| crystal | space group | functional | computed direct band gap [eV] |
|---|---|---|---|
| La4S2TeSeH4 | C2/m | r2SCAN+D4 | 2.448 |
| cesium hexafluoroiodate(V) | R-3m | mBEEF | 4.279 |